Calculated properties

When Ho3GaS6 (Cmc21) is calculated with Boltzmann equation in r2SCAN, the share of the lattice thermal conductivity that is tunnelling between modes in r2SCAN at 300 K is 6.35 %, the ratio of the best direction's lattice thermal conductivity to the worst's at 300 K by the Boltzmann equation in r2SCAN is 1.44, the lattice thermal conductivity in its worst direction at 300 K by the Boltzmann equation in r2SCAN is 2.56 W/(m K), the mean width of the phonons, as a share of their frequency, in r2SCAN at 300 K is 1.6 % and the mean lattice thermal conductivity at 300 K by the Boltzmann equation in r2SCAN is 3.28 W/(m K).

When monoclinic CaAl4O7 (C2/c) (temperature: 300) is calculated with HSE, the lattice thermal conductivity in its best direction at 300 K by the Boltzmann equation in HSE06 is 12.24 W/(m K), the mean lattice thermal conductivity with one isotope of each element at 300 K by the Boltzmann equation in HSE06 is 9.82 W/(m K), the share of the heat-carrying phonons' scattering that is by four-phonon collisions at 300 K by the Boltzmann equation in HSE06 is 6.5 %, the free path beyond which half of the heat is carried at 300 K by the Boltzmann equation in HSE06 is 42.0 nm, the lattice thermal conductivity along a at 300 K by the Boltzmann equation in HSE06 is 8.92 W/(m K) and the lattice thermal conductivity along b at 300 K by the Boltzmann equation in HSE06 is 8.21 W/(m K).

We ran r2SCAN+rVV10 on rhombohedral Sb8Te3 (R-3m) and found that its density is 6.48 g/cm³, its energy above competing phases is 4 meV/atom, its cohesive energy is 2.77 eV/atom and its states at Fermi level is 0.06 per eV per atom.

We ran r2SCAN+rVV10 on rhombohedral Bi2Sb2Te3Se3 (R3m) and found that its volume is 31.0 Å³ per atom.

We ran r²SCAN on the (210) surface of MgZr2Ga2 (P4/mbm) and found that its work function is 4.26 eV.

When tetragonal MgMn3Cr8O16 (P-4m2) is calculated with r2SCAN+U, the free path beyond which half of the heat is carried at 300 K by the Boltzmann equation in r2SCAN+U is 204.4 nm and the share of the heat-carrying phonons' scattering that is by four-phonon collisions at 300 K by the Boltzmann equation in r2SCAN+U is 4.0 %.

We ran r²SCAN on orthorhombic WRh (Pmma) and found that its root-mean-square Fermi velocity is 6.04 10⁵ m/s, its plasma frequency along a is 6.45 eV, its plasma frequency along b is 7.40 eV and its plasma frequency along c is 6.28 eV.

When tetragonal CuMgInTe3 (I-42d) is calculated with r2SCAN+rVV10, the formation energy is -0.55 eV per atom.

We ran r²SCAN on hexagonal Ca2RuGa3 (P6_3/mmc) and found that its resistivity at 300 K of a square wire 8 nm wide in r2SCAN, with any correction for spin-orbit coupling is 71.3 μΩ cm, its Drude lifetime of the electrons at 300 K is 7.81 fs, its phonon-limited resistivity at 77 K by Ziman's formula in r2SCAN, with any correction for spin-orbit coupling is 10.31 μΩ cm, its plasma energy in r2SCAN is 3.21 eV, its rise of the phonon-limited resistivity with temperature at 300 K in r2SCAN, with any correction for spin-orbit coupling is 0.356 % per K and its ratio of the highest to the lowest resistivity by direction in r2SCAN, with any correction for spin-orbit coupling is 1.23.

We ran r²SCAN on Y2NiP2 (P63/mmc) and found that its theoretical band gap is 0.00 eV.

When orthorhombic Ta2Si (Pnma) is calculated with r²SCAN, the net magnetic moment is 0.00 μB per atom.

We ran r2SCANh on tetragonal Sr2VO4 (I4/mmm) and found that its density is 5.25 g/cm³ and its energy above competing phases is -18 meV/atom.

When rhombohedral CoGa4 (R-3m) is calculated with Meep, on r2SCAN, the wire-grid extinction ratio at 193 nm is 11.2 dB and the wire-grid transmittance at 193 nm is 27 %.

We ran Boltzmann equation in r2SCAN on ZnInAsTe (R3m) and found that its share of the lattice thermal conductivity that is tunnelling between modes at 300 K by the Boltzmann equation in r2SCAN is 0.53 %, its ratio of the best direction's lattice thermal conductivity to the worst's at 300 K by the Boltzmann equation in r2SCAN is 1.25, its lattice thermal conductivity in its worst direction at 300 K by the Boltzmann equation in r2SCAN is 10.14 W/(m K), its mean width of the phonons, as a share of their frequency, at 300 K by the Boltzmann equation in r2SCAN is 1.53 % and its mean lattice thermal conductivity at 300 K by the Boltzmann equation in r2SCAN is 11.80 W/(m K).

We ran HSE on Cd3Te2S (P3m1) and found that its theoretical band gap is 0.98 eV.

We ran r²SCAN on the (010) surface of Cd3Ti2O7 (Cmc21) and found that its ionization potential is 6.46 eV.